Computed values

Crystal & Space group & Theory & Result & lab value \\
\hline
Sr$_3$LaMnCrO$_8$ & Amm2, No. 38 & r2SCAN+U & volumetric mass density 5.79 g/cm³; formation energy ΔE$_{cp}$ relative to the most competing phases -14 meV atom⁻¹ & - \\
ThFe4As2 & P42/mnm & r²SCAN & volumetric mass density 9.08 g/cm³; formation energy ΔE$_{cp}$ relative to the most competing phases 145 meV atom⁻¹; cohesive energy of the solid 4.74 eV atom⁻¹; N(E$_F$) 0.51 per eV per atom & - \\
AlP3O9 & C2/c & r²SCAN & volumetric mass density 2.87 g/cm³; formation energy ΔE$_{cp}$ relative to the most competing phases 13 meV atom⁻¹; cohesive energy of the solid 5.57 eV atom⁻¹ & AlP3O9 (tetragonal): density 2.78 g/cm³ \\
LiFeSe2 & R3m & r2SCAN+rVV10 & volumetric mass density 4.16 g/cm³; formation energy ΔE$_{cp}$ relative to the most competing phases 139 meV atom⁻¹; cohesive energy of the solid 3.60 eV atom⁻¹ & - \\
CsNbN$_2$ & Fd$\bar{3}$m, No. 227 & PBE & volumetric mass density 4.71 g/cm³; cohesive energy of the solid 5.37 eV atom⁻¹ & - \\
NaLuO2 & R-3m & r²SCAN & volumetric mass density 7.31 g/cm³; cohesive energy of the solid 5.83 eV atom⁻¹ & - \\
RhPd3PtZn5 & R3m & r²SCAN & volumetric mass density 11.37 g/cm³; formation energy ΔE$_{cp}$ relative to the most competing phases 6 meV atom⁻¹; cohesive energy of the solid 3.67 eV atom⁻¹; N(E$_F$) 0.35 per eV per atom & - \\
RbMnCrTe3 & P3m1 & r2SCAN+rVV10 & volumetric mass density 5.52 g/cm³; cohesive energy of the solid 3.29 eV atom⁻¹; N(E$_F$) 0.078 per eV per atom & - \\
TlAgI2 & I4/mcm & r²SCAN & volumetric mass density 6.83 g/cm³; formation energy ΔE$_{cp}$ relative to the most competing phases 3 meV atom⁻¹; cohesive energy of the solid 2.40 eV atom⁻¹ & - \\
MgMn$_6$In$_2$Ga$_2$Sn$_2$ & P6/mmm, No. 191 & r²SCAN & volumetric mass density 6.89 g/cm³; formation energy ΔE$_{cp}$ relative to the most competing phases 26 meV atom⁻¹; cohesive energy of the solid 3.04 eV atom⁻¹; N(E$_F$) 0.44 per eV per atom & - \\
alpha-SrCN$_2$ & Pnma, No. 62 & r²SCAN & volumetric mass density 3.18 g/cm³; formation energy ΔE$_{cp}$ relative to the most competing phases -416 meV atom⁻¹; cohesive energy of the solid 5.73 eV atom⁻¹ & - \\
ScNi$_2$Al$_3$ & P6/mmm, No. 191 & r²SCAN & volumetric mass density 4.56 g/cm³; formation energy ΔE$_{cp}$ relative to the most competing phases 31 meV atom⁻¹; cohesive energy of the solid 4.67 eV atom⁻¹; N(E$_F$) 0.41 per eV per atom & - \\
MnAl2Cl8 & C2/m & r2SCAN+U & volumetric mass density 2.09 g/cm³; formation energy ΔE$_{cp}$ relative to the most competing phases 6 meV atom⁻¹ & - \\
NaCoGeO$_4$ & Cmc2$_1$, No. 36 & r²SCAN & volumetric mass density 5.57 g/cm³; cohesive energy of the solid 4.58 eV atom⁻¹ & - \\
Na3GdF6 & P21/c & r2SCAN+rVV10 & volumetric mass density 4.02 g/cm³; formation energy ΔE$_{cp}$ relative to the most competing phases 99 meV atom⁻¹; cohesive energy of the solid 4.80 eV atom⁻¹ & - \\
CsMn$_2$Cl$_6$ & Fd$\bar{3}$m, No. 227 & PBE & volumetric mass density 2.87 g/cm³; formation energy ΔE$_{cp}$ relative to the most competing phases 27 meV atom⁻¹; cohesive energy of the solid 3.19 eV atom⁻¹; N(E$_F$) 0.18 per eV per atom & - \\